[GW (G₀W₀@PBEsol)] MgZnCd3STe4 [#9]: calculated band gap = 1.5 eV